First-principles data

| Formula | Symmetry | Case | Functional | Result |
|---|---|---|---|---|
| H2Sn2SOI2 | Cm | - | rVV10 | lowest zone-center optical phonon frequency (negative if imaginary) -38.01 cm⁻¹ |
| Ca-Ni-Zn compound CaNi3Zn2 | P6/mmm | - | PBEsol | lowest zone-center optical phonon frequency (negative if imaginary) 62.63 cm⁻¹; phonon resistivity ρph perpendicular to c at T = 300 K 25.30 μΩ·cm; e-ph resistivity at 300 K (I ∥ c) 5.139 μΩ·cm; electron-phonon coupling strength λ 0.229; electronic mean free path at T = 300 K 10.78 nm |
| Y-Pb compound YPb2 | Cmcm | biaxial ε∥ = +1.5%, (100) plane | LDA | lowest zone-center optical phonon frequency (negative if imaginary) 34.45 cm⁻¹ |
| ordered SmAgZn0.5Hg0.5Ga2 | C222 | - | PET-OMat-S (machine-learned potential) | lowest zone-center optical phonon frequency (negative if imaginary) 41.57 cm⁻¹ |